Simulation summary

At the DFT-r2SCAN level, V_O filled by one H in amorphous InGaZnO$_{4}$ (cooling rate = 270 K/ps) (Zn–H–Ga bridge in charge state -1, Zn–H 1.66 Å, H–Ga 1.72 Å, min. H···O separation 2.44 Å) (remark: a learned potential made the glass; this method's wavenumbers just missed their lab check) shows a top harmonic frequency among the H vibrations of 1726 cm^-1 and a Bader charge on H of -0.45 e.